DFT results

PBEsol predicts that the (001) MgRhZr surface (Pnma, orthorhombic) (d_slab = 4.1 Å) has an electronic density of states near the Fermi level (within about 0.2 eV) of 0.911 states/eV per atom. HSE06 predicts that the (100) CHf2NZr2 surface (Cmmm, orthorhombic) (d_slab = 15.1 Å) has an electronic density of states near the Fermi level (within about 0.2 eV) of 0.438 states/eV per atom.